DFT results

The reaction Si-H* + HfCp(NMe2)3 → Si-NMe2* + HfH(C5H5)(NMe2)2 (ligand's swap with surface hydrogen) on 2×1-reconstructed Si(100) with each dimer atom terminated by one H (in-plane supercell area 1.18 nm²) was studied in rev-vdW-DF2//r2SCAN+rVV10 (remark: not checked against measurements; a lower path may exist), where its E_a from the adsorbed state equals 1.25 eV, its TS energy vs. separated reactants equals 0.62 eV, its reverse barrier from the adsorbed products equals 0.85 eV and its ΔE‡_overall, largest rise from any state to a subsequent one, desorption step included equals 1.25 eV.

The reaction O-SiH2I* + NH3 → O-SiH2(NH2)* + HI (co-reactant's ligand exchange; following O-H* + SiH2I2 → O-SiH2I* + HI; the grafted Si is bonded to one O of the surface) on α-cristobalite SiO2(101) with 4.9 Q3 silanols (single Si-OH) per nm² (in-plane supercell area 1.63 nm²) was studied in RPBE//r2SCAN+rVV10 (remark: r2SCAN+rVV10 missed its lab check on barriers; a lower path may exist; the saddle covers only part of the step), where its E_a from the adsorbed state equals 0.72 eV, its TS energy vs. separated reactants equals 0.39 eV, its barrier for the back reaction out of an intermediate equals 0.63 eV and its ΔE‡_overall, largest rise from any state to a subsequent one, desorption step included equals 0.72 eV.

Within RPBE//r2SCAN+rVV10, the ligand transfer F* + Si(CH3)4 → CH3* + SiF(CH3)3, which hands CH3 to a top Ti atom (originally bonded to 4 O and 2 F) on fluorinated anatase TiO2(101) with an F coverage of 10.3 nm⁻² (1.16 nm² slab cell) (remark: r2SCAN+rVV10 missed its lab check on barriers) is found to have an E_a from the adsorbed state of 2.55 eV, an E_TS relative to the separated reactants of 2.78 eV, a reverse barrier from the adsorbed products of 2.07 eV and a max_(i<j) (E_j − E_i) along the reaction path, including desorption of 2.78 eV.

The reaction C2H5* → H* + C2H4(g) (β-hydride elimination; the group's β H atom goes to the C atom that bore the alkyl) at two neighbouring atoms of a step's edge (C-C2H5 and C-H) on otherwise hydrogen-terminated 4H-SiC(0001) surface with steps one bilayer high (in-plane supercell area 2.62 nm²) was studied in HSE06-D3(BJ)//r2SCAN+rVV10 (remark: not checked against measurements; a lower path may exist), where its E_a equals 3.65 eV and its reverse barrier from the adsorbed products equals 3.25 eV.

The reaction N-H* + HfCp(NMe2)3 → N-Hf(C5H5)(NMe2)2* + HNMe2 (HfCp(NMe2)3 = (cyclopentadienyl)tris(dimethylamido)hafnium) on amorphous Si3N4 surface with 4.3 F atoms and 4.3 NH groups per nm² (in-plane cell area 1.16 nm²) was studied in optB88-vdW//r2SCAN+rVV10 (remark: r2SCAN+rVV10 missed its lab check on barriers; crowded by its periodic images; its edge-sharing tetrahedra may be unusually reactive; one patch of a glass that a learned potential made; other bonds change too; the adsorbed molecule has a nearly broken bond; the slab has a lower form), where its activation barrier relative to the adsorbed state equals 0.68 eV.

Within RPBE//r2SCAN+rVV10, the etch step *AlCl + HCl(g) → *AlCl-Cl + H (on 1 O) (HCl splitting its H-Cl bond; once the site has reacted with 1 HCl) on bare (0001) surface of α-Al2O3 (1.37 nm² slab cell) (remark: not checked against measurements; a barrierless path may exist) is found to have an E_a from the adsorbed state of 0.87 eV, an E_TS relative to the separated reactants of 0.41 eV and a barrier height for the reverse reaction of 0.19 eV.

Within rev-vdW-DF2//r2SCAN+rVV10, the reaction Ru(EtCp)2 → C14H17Ru* + H* (by C-H scission, with the H going to the surface's O; Ru(EtCp)2 = bis(ethylcyclopentadienyl)ruthenium) on 0.25 ML O(hcp)/Ru(0001) in the (2×2) phase (in-plane cell area 1.01 nm²) (remark: r2SCAN+rVV10 missed its lab check on barriers; a higher saddle may lie on the way; crowded by its periodic images; the saddle covers only part of the step) is found to have an activation barrier relative to the adsorbed state of 0.63 eV.

The reaction C4H10O3P* + H2 → BuPO3H2 + H* at a full inhibitor layer of butylphosphonic acid (bound by BuPO3H2 + OH* → PC4H10O3* + H2O; 4.5 per nm²) on hydroxylated m-ZrO2(-111), bridging OH coverage 4.5 nm⁻² (in-plane cell area 1.33 nm²) was studied in optB88-vdW//r2SCAN+rVV10 (remark: r2SCAN+rVV10 missed its lab check on layers' densities and losses; an unconfirmed saddle; the reference surface relaxed to a lower form; the saddle may be that of another motion), where its activation barrier relative to the adsorbed state equals 2.79 eV and its apparent activation energy relative to the separated reactants equals 2.69 eV.

The etch step *Hf + *OH + HF(g) → *Hf-F + H2O(g) (HF turning OH into H2O) on hydroxylated monoclinic HfO2(-111), with 2.3 terminal OH and 2.3 bridging OH per nm² (1.31 nm² cell) was studied in r2SCAN+rVV10 (remark: not checked against measurements; a barrierless path may exist; a higher saddle may lie on the way; a lower path may exist; the saddle covers only a later part of the step), where its transition-state energy relative to the initial state of the path equals 0.07 eV and its E_TS relative to the separated reactants equals -1.54 eV.

Within rev-vdW-DF2//r2SCAN+rVV10, the reaction [C5H7O2]* + Ru(C6H6)(chd) → [C5H7O2]Ru(C6H6)* + chd (Ru(C6H6)(chd) = (benzene)(1,3-cyclohexadiene)ruthenium) at a full inhibitor layer of acetylacetone (enol) (bound by Hacac → C5H7O2* + ½ H2; 3.4 per nm²) on pristine (100) surface of TiN (in-plane cell area 1.78 nm²) (remark: not checked against measurements; from a constrained structure, not a true saddle; its electronic state is in doubt) is found to have an activation barrier relative to the adsorbed state of 5.51 eV.

The etch step (*Ge)(*GeH)2GeH + HF(g) + H2O(g) → (*Ge)(*GeH)2GeF + H2(g) + H2O(g) (HF replacing H, with H2O as the proton's relay) on Ge(110) with a single hydrogen atom chemisorbed on each first-layer germanium atom (A_cell = 1.36 nm²) was studied in r2SCAN+rVV10 (remark: this method missed its lab check on barriers), where its E_a (from the adsorbed state) equals 1.42 eV, its E_TS (relative to separated reactants) equals 0.73 eV and its reverse barrier from the adsorbed products equals 1.52 eV.